First-principles data

[r²SCAN] V_O–N complex near the a-SiO2/a-InGaZnO4 interface, model 2, 1.2 Å into the a-InGaZnO4 from interface 1 (remark: one site in one model; one charge is only metastable; the defect moves or rebonds away from this site; a nearby site is lower; a lower state of another sort isn't counted; includes a wider rearrangement of the stack; an unsure charge correction; its depth differs with its charge; the same calculation in HSE06 missed its lab check): E(+4/+3) − E_V, with E_V of amorphous InGaZnO4 = 2.55 eV